A surface Ni atom (bonded to 4 Si, and to I and Hf of the adsorbate; 0.2 Å above the adsorbate-free surface's top heavy atom) beside reacted HfI4 (split into HfI2 (on Ni and Si), I (on Ni) and I (on Si)) on NiSi(010) (clean surface, Pnma indexing, b = shortest axis) (areal coverage of 0.89 per square nanometer) was studied in RPBE ΔSCF on r2SCAN+rVV10 geometries (remark: its lab check passed, but had no case like this; the thin slab distorts; the surface is metastable, as it has a lower form; its calibration, in a metal, may not carry over; other products may be lower), where its E_B(Ni 2p3/2) (E_F = 0, calibrated to one experimental line) equals 852.99 eV.